DFT results

r2SCAN+rVV10 gives orthorhombic Br4 Ca1 Zn1 (Pnma) a heat of formation of -1.6 eV atom⁻¹.